First-principles data

## TiN (titanium(III) nitride), neutral oxygen interstitial, 32-atom simulation cell
DFT (r2SCAN) results
max. displacement of host atoms: 0.305 Å

## ordered Ge1.5Si1.5N4 (space group P-6, #174), neutral germanium interstitial, 28-atom simulation cell
DFT (PBEsol) results
max. displacement of host atoms: 0.079 Å

## Sr4PtAu3As4 (space group P63/mmc, #194), neutral strontium interstitial, 24-atom simulation cell
DFT (PBE) results
max. displacement of host atoms: 1.110 Å

## Ba2TiO4 (space group I4/mmm), neutral H interstitial, 35-atom cell
DFT (PBE) results
max. displacement of host atoms: 0.050 Å

## ordered Hf0.75Ti0.25O2 (space group I-42m, #121), neutral hydrogen interstitial, 24-atom simulation cell
DFT (PBE) results
max. displacement of host atoms: 0.424 Å

## Pb2ScTaO6 (lead scandium tantalum oxide) (space group Amm2, #38), neutral scandium interstitial, 30-atom simulation cell
DFT (PBE) results
max. displacement of host atoms: 2.586 Å

## ordered W0.5Mo0.5Se2 (space group P-6m2, #187), neutral selenium interstitial, 24-atom simulation cell
PBE+D3(BJ) results
max. displacement of host atoms: 0.324 Å

## wurtzite gallium monophosphide, neutral phosphorus interstitial, 36-atom simulation cell
DFT (PBEsol) results
max. displacement of host atoms: 1.241 Å